Calculated properties

Task: estimate the optB88-vdW//rev-vdW-DF2 result for CH3NH2* dissociation to CH3NH* + H* on the Ti5Si3(0001) surface exposing both Si and Ti (remark: the same calculation in rev-vdW-DF2 missed its lab check; the program warned about an electronic state).
Answer: activation barrier relative to the adsorbed reactant 0.75 eV and transition-state energy relative to the gas-phase reactant -0.69 eV

Task: estimate the LAK on r2SCAN geometries result for a Ga atom (bonded to 5 O; 2.64 Å from the defect) at interstitial H (charge +1; as a hydroxyl; nearest metals Ga at 2.6 Å, Ga at 2.6 Å, Ga at 2.7 Å, Ga at 3.1 Å and In at 3.3 Å) in a-In-Ga-O (cation ratio In:Ga = 1:2) (remark: such values missed their lab check; a learned potential made the glass; includes a lasting rearrangement of the glass).
Answer: gallium-71 quadrupolar coupling C_Q -13.2 MHz

Task: estimate the r2SCAN ΔSCF on r2SCAN+rVV10 geometries result for an O atom (in C5O5W; bonded to C; O-C 1.16 Å; one of 4 alike) of the adsorbed product of the step W(CO)6 → W(CO)5* + CO* on adsorbate-free Pt(111) (coverage 0.94 per nm²) (remark: its lab check passed, but had no case like this; the program warned about the relaxation's electronic state; the product may have lower forms).
Answer: BE(O 1s) relative to the Fermi edge with single-line experimental calibration 530.94 eV

Task: estimate the RPBE//r2SCAN+rVV10 result for the reaction O-H* + O-SnMe3* → (O)2SnMe2* + CH4 (later ligand exchange; following O-H* + SnMe4 → O-SnMe3* + CH4; the grafted Sn is bonded to one O of the surface) on hydroxylated (110) face of rutile SnO2 with 4.7 terminal OH and 4.7 bridging OH per nm² (1.29 nm² cell) (remark: r2SCAN+rVV10 missed its lab check on barriers; sensitive to the slab's thickness).
Answer: activation energy E_a 1.13 eV and E_b,rev referenced to the adsorbed products 1.61 eV

Q: What does DFT-r2SCAN give for an O atom (bonded to 3 In and 1 Ga; 3.67 Å from the defect) at two interstitial H from a split H2 (charge 0; as one H on metal and a hydroxyl; the metals nearest to either H are In at 1.9 Å, In at 2.0 Å, In at 2.5 Å, In at 2.6 Å and In at 2.7 Å) in amorphous phase of In-Ga-Zn-O with 10:1:1 cation stoichiometry (remark: not checked against measurements; a learned potential made the glass; with the core hole its sign may differ)?
A: The initial-state chemical shift of the O 1s binding energy from its mean in the defect-free film is 0.47 eV and the initial-state chemical shift of the O 1s XPS binding energy from the same atom's defect-free value is -0.01 eV.

Q: What does PBEsol on HSE06 geometries give for Be incorporated on the Al sublattice neighboring Ca incorporated on the Al sublattice in wurtzite aluminum nitride [#186] (charge -1, spin 1/2, about C1 symmetry, nucleus: Be with 4 N at 1.79 to 1.82 Å, part of the defect, 1.79 Å from the atom with the most spin)?
A: The isotropic ⁹Be HFCC a_iso is 3.33 MHz, the axial hyperfine constant (A∥ − a_iso)/2 of the ⁹Be nucleus is -0.68 MHz, the C_Q(⁹Be) is 0.30 MHz and the Voronoi spin population of the atom is -0.002 electrons.

Q: What does ωB97M-V//ωB97X-D3(BJ) give for the gas-phase ligand exchange Sb(N(CH3)2)3 + Zn(C2H5)2 → Sb(N(CH3)2)2(C2H5) + Zn(N(CH3)2)(C2H5) (remark: not checked against measurements)?
A: The enthalpy change from reactants to products at 298 K is -7.0 kJ/mol, the free enthalpy of reaction Δ_rG at 100 °C and 1 bar is -13.2 kJ/mol, the free enthalpy of reaction Δ_rG at 200 °C and 1 bar is -14.6 kJ/mol, the free enthalpy of reaction Δ_rG at 300 °C and 1 bar is -16.0 kJ/mol and the free enthalpy of reaction Δ_rG at 400 °C and 1 bar is -17.4 kJ/mol.

Q: What does RPBE//rev-vdW-DF2 give for the reaction W(CH3C(CH2)(CH3)N)((CH3)3CN)(N(CH3)2)2* → W((CH3)3CN)(N(CH3)2)2* + CH3C(CH2)(CH3)N* on W(110) (remark: the barrier may be far too high, as the top wasn't joined to the reactant; no saddle, as the path falls straight to the products)?
A: The E_a along the proposed path (from the adsorbed reactant) is 0.82 eV.

Task: estimate the G0W0@ωB97X-D3(BJ)//ωB97X-D3(BJ) result for gaseous Co(C2Me2)(CO)(NO) (name: (2-butyne)(carbonyl)(nitrosyl)cobalt) (remark: not checked against measurements; spin-contaminated).
Answer: negative of the energy of occupied level 25 relative to vacuum, counted from the highest, degenerate levels grouped 16.5 eV, negative of the energy of occupied level 26 relative to vacuum, counted from the highest, degenerate levels grouped 17.1 eV, negative of the energy of occupied level 27 relative to vacuum, counted from the highest, degenerate levels grouped 19.0 eV, negative of the energy of occupied level 28 relative to vacuum, counted from the highest, degenerate levels grouped 20.6 eV, negative of the energy of occupied level 29 relative to vacuum, counted from the highest, degenerate levels grouped 22.1 eV and negative of the energy of occupied level 30 relative to vacuum, counted from the highest, degenerate levels grouped 22.2 eV

Task: estimate the LAK on r2SCAN geometries result for an O atom (bonded to 3 Ga; 2.72 Å from the defect) at an O vacancy (charge 0; the missing O was bonded to 2 Ga; nearest metals Ga at 1.4 Å, Ga at 1.6 Å, Ga at 2.7 Å, Ga at 3.6 Å and Ga at 3.6 Å) in amorphous Ga2O3 (remark: such values missed their lab check; a learned potential made the glass).
Answer: ¹⁷O quadrupolar coupling constant C_Q 3.76 MHz

Task: estimate the r2SCAN+rVV10 result for the band of the Si-O stretch of O bonded to two Al and Si (mixed with the skeletal bend at Si bonded to three C and O; one mode per cell) at the reacting site after the step O-H* + SiMe3(NMe2) → O-SiMe3* + HNMe2 on hydroxylated α-Al2O3(0001), with 15.3 bridging OH per nm² (1.4 nm² cell) (remark: the product may have lower forms).
Answer: weight of the assigned motion in the band 55 %

Q: What does r2SCAN+rVV10 give for the band of the O-H stretch of hydrogen-bonded OH bonded to Si (4 modes per cell) at the reacting site before the step O-H* + Hf(NMe2)4 → O-Hf(NMe2)3* + HNMe2 on β-Si3N4(0001) with 6.0 OH/nm² and 6.0 NH/nm² (1.5 nm² cell) (remark: such values missed their lab check in r2SCAN+rVV10; rough for a hydrogen-bonded group)?
A: The anharmonic wavenumber ν̃_anh (Morse approximation) is 3396 cm-1.

Task: estimate the DFT-HSE06 result for C incorporated on the O sublattice neighboring Sr incorporated on the Hf sublattice in HfZrO4 (HZO) [#7] (polar orthorhombic phase, Hf and Zr in alternate (001) planes, charge -1, spin 1/2, on the O site with 2 Hf and 1 Zr at a mean 2.11 Å, about C1 symmetry, nucleus: O with 1 C at 1.45 Å, 2 Zr at 2.27 to 2.28 Å and 2 Hf at 2.28 to 2.60 Å, 1.45 Å from the atom with the most spin).
Answer: oxygen-17 hyperfine interaction tensor eigenvalue closest to zero 3.39 MHz, intermediate-magnitude principal value of the ¹⁷O hyperfine tensor 5.26 MHz, ¹⁷O principal hyperfine coupling constant (largest in magnitude) -37.5 MHz and core-polarization contribution to the ¹⁷O isotropic hyperfine coupling constant 10.5 MHz

Q: What does HSE06 ΔSCF on r2SCAN+rVV10 geometries give for a surface Si atom (bonded to H and 3 Si, and to Cu of the adsorbate; level with the adsorbate-free surface's top heavy atom) beside the adsorbed product of the step Si-H* + Cu(hfac)2 → Si-Cu(hfac)* + Hhfac on (2×1)-reconstructed Si(100) surface with each dimer atom capped by one H (coverage 0.85 per nm²) (remark: its lab check passed, but had no case like this; the product may have lower forms)?
A: The Si 2p3/2 BE (vs. E_vac of the adsorbate-free surface, one-point calibration to experiment) is 104.28 eV and the Si 2p3/2 binding energy shift relative to the substrate peak is 0.37 eV.

Q: What does PBE0-D3(BJ)/SMD//B3LYP-D4 with no outer waters give for the aqueous conversion of [WO(H3SiO4)(OH)2(H2O)2] (distorted octahedral, doublet, ligand bound by 1 O, protonated at O ×3) to [WO(H3SiO4)(OH)2(H2O)] (trigonal bipyramidal, doublet, ligand bound by 1 O, protonated at O ×3) (balanced by liquid water; ligand, in any protonation state: silicate) (remark: not checked against measurements)?
A: The standard ΔG at 25 °C is -12.7 kJ/mol.

Q: What does DD-PBE0 on HSE06 geometries give for P on Si's site next to a vacancy of O in ZrSiO4 [I41/amd] (charge 0, spin 1/2, about Cs symmetry)?
A: The total oxygen spin population is 0.22 electrons, the total phosphorus spin population is 0.10 electrons, the total silicon spin population is 0.01 electrons and the total zirconium spin population is 0.66 electrons.

Q: What does LAK on r2SCAN geometries give for GaSb (F-43m) at a substitutional Hg doping level of 5.5×10²⁰ cm⁻³ (Ga-site dopant fraction x = 3.12%) (periodic array of neutral dopants, at the undoped r2SCAN+rVV10 lattice, no spin-orbit coupling) (remark: not checked against measurements)?
A: The doping-induced shift of the lowest level of the split conduction band edge is 0.026 eV, the Bloch spectral weight of the lowest-lying level of the split CB edge is 88 %, the doping-induced shift of the second-lowest level of the split conduction band edge is 0.240 eV and the spectral weight of the first excited sublevel of the split conduction band minimum (CBM) is 9 %.

Q: What does r2SCAN+rVV10//rev-vdW-DF2 give for B-precovered Rh(211) (11.2 B per nm²) with adsorbed RhCl(PF3)2 (1.78 nm² cell) (remark: the same calculation in rev-vdW-DF2 missed its lab check on clean surfaces; the surface itself rearranges; a bond is so stretched that an adsorbate may be little more than its pieces; it may split as it lands; an adsorbed state may be short-lived; the clean surface was searched harder than the layer; the slab's lower magnetic state isn't used)?
A: The adsorption energy difference from the bare surface (positive if weaker) is 0.22 eV.

Q: What does optB88-vdW//rev-vdW-DF2 give for SiH3N(CH3)2 on Co/Si-terminated CoSi(100) with 8.5 preadsorbed Cl atoms/nm² (1.17 nm² cell) (remark: the same calculation in rev-vdW-DF2 missed its lab check on clean surfaces; the surface itself rearranges; an adsorbed state may be short-lived; it may split as it lands; it binds differently on the clean surface)?
A: The adsorption energy difference from the bare surface (positive if weaker) is 1.41 eV.

Q: What does DD-RSH-CAM give for Mn incorporated on the Ge sublattice in zinc blende GeSi (remark: unreliable, as a larger cell changes the relaxation energy greatly; this method missed its lab check on levels)?
A: The lattice relaxation energy for electron capture by the 0 charge state is 0.12 eV.

Q: What does DFT-HSE06 give for Ni on Si's site near the interface of pseudomorphic Si0.75Ge0.25 on Si(001) (1.9 Å into the Si from interface 1, at a site bonded to 4 Si) (remark: one site in one model)?
A: The total spin magnetisation in charge state +1 is 1 Bohr magnetons, the minimum bond length at the Ni atom (Ni–Si bond), charge state +1 is 2.261 Å, the q_IAO(Ni), charge state +1 is 0.38 e and the largest atomic Hirshfeld spin population, on Ni, charge state +1 is 0.32 Bohr magnetons.

Q: What does PBEsol on r2SCAN geometries give for Hf solute in Ni2Al3 [#164] (rich limits set by the pure elements or spontaneous vacancies, ignoring other compounds) (remark: the same calculation in r2SCAN missed its lab check; this route is in doubt)?
A: The Ni-rich equilibrium activation enthalpy of diffusion via V_Al, with its most stable site as the zero of energy is 2.53 eV and the equilibrium activation energy for diffusion by the Al vacancy mechanism, relative to its most stable site (Al-rich limit) is 3.57 eV.

Task: estimate the r2SCAN ΔSCF on r2SCAN+rVV10 geometries result for an O atom (bonded to H and O; accepting an H bond from O, donating an H bond to O) of intact adsorbed H2O2 on HfO2(001) (monoclinic, hydroxylated, bridging OH at 7.6 nm⁻²) (coverage 0.95 per nm²) (remark: its lab check passed, but had no case like this).
Answer: O 1s core-level shift excluding final-state screening, relative to the same line of the substrate 2.31 eV

Task: estimate the PBEsol (partly with r2SCAN force constants) + T-matrix and Boltzmann transport result for a B interstitial in ZB gallium arsenide (charge -1, no free-carrier scattering) (remark: the same calculation in r2SCAN missed its lab check on dopants that give free carriers; the defect's scattering is probably a little low; from a small supercell, whose images affect the defect strongly).
Answer: defect concentration giving Δκ_L/κ_L,0 = −10% at room temperature 2.8e+18 cm^-3 and defect concentration giving Δκ_L/κ_L,0 = −50% at room temperature 4.4e+19 cm^-3

Q: What does TASK give for a Si vacancy near the interface of SiO2 on Si(001) (model 3) (2.1 Å into the Si from interface 1, at a site bonded to 4 Si) (remark: one site in one model; the defect moves or rebonds away from this site; includes a wider rearrangement of the stack; its rebonding leaves an atom further out short of a bond; the same calculation in HSE06 missed its lab check)?
A: The defect level (+1/0) above E_V of silicon is 0.28 eV and the defect level (0/-1) above E_V of silicon is 0.42 eV.

Task: estimate the r2SCAN on HSE06 geometries result for N incorporated on the O sublattice neighboring S incorporated on the O sublattice in α-quartz silica (charge 0, spin 1/2, about C1 symmetry, nucleus: N with 2 Si at 1.68 to 1.69 Å, part of the defect and with the most spin) (remark: in a test radical the isotropic part was over 25% off the all-electron value).
Answer: a_iso(¹⁴N) 43.1 MHz and ¹⁴N dipolar HFCC A_dip (A∥ = A_iso + 2A_dip) 35.3 MHz

Task: estimate the LAK on r2SCAN geometries result for GaSb (F-43m) with Mg on 3.12% of the Ga sites (5.5×10²⁰ cm⁻³) (periodic array of neutral dopants, at the undoped r2SCAN+rVV10 lattice, no spin-orbit coupling) (remark: not checked against measurements).
Answer: doping-induced shift of the lowest level of the split conduction band edge 0.039 eV, Bloch spectral weight of the lowest-lying level of the split CB edge 82 %, doping-induced shift of the second-lowest level of the split conduction band edge 0.312 eV and spectral weight of the first excited sublevel of the split conduction band minimum (CBM) 10 %

Q: What does r2SCAN+rVV10 give for the reaction 1/2 H2(g) → H(surface) on initially bare cubic TaN(100), after adsorbing 20.8 H per nm² (0.77 nm² cell) (remark: not checked against measurements; a rebuilt layer, which a real surface needn't reach; r2SCAN+rVV10's magnetism here may be an artefact; the slab may be too thin; the starting surface has a lower form)?
A: The ΔE_r averaged over coverage from 0 to this value is -0.48 eV and the mean energy change of the reaction on going from 15.6 nm⁻² to this coverage is -0.57 eV.

Task: estimate the B3LYP-D4/C-PCM result for the second transition state in the aqueous cleavage of the Si-Ge bond of Si(GeH3)(OH)2-GeH3 (a cluster model of SiGe) by HF (2 further explicit waters, etchant at 1 mol/L, associative path; at this point: Si-Ge breaks).
Answer: Si–Ge distance to the leaving group 3.283 Å and imaginary frequency magnitude 75 cm-1

Q: What does r2SCAN+rVV10 give for the TiC(100)-supported Sn_3 cluster (bare support) (unreacted with the surface) (remark: this method missed its lab check)?
A: The energy of the non-flat (heaped or upright) geometry referenced to the flat-lying geometry is 2.06 eV.

Q: What does RPBE//rev-vdW-DF2 give for the reaction Ru(Me-amd)2(CO)2* → Ru(Me-amd)2(CO)* + CO* on Ru(0001) precovered with 5.0 O per nm² (1.59 nm² cell, Me-amd: N,N'-dimethylacetamidinate) (remark: the reactant is unbound in this method, so this means little)?
A: The activation barrier relative to the adsorbed reactant is 0.47 eV.

Task: estimate the DD-RSH-CAM result for vanadium incorporated on the In sublattice in InAl3As4 [#215] (an ordered alloy).
Answer: d_NN(V–As) at q = 0 2.50 Å, displacement of V from the lattice site in charge state 0 0.01 Å, d_NN(V–As) at q = -1 2.55 Å and displacement of V from the lattice site in charge state -1 0.13 Å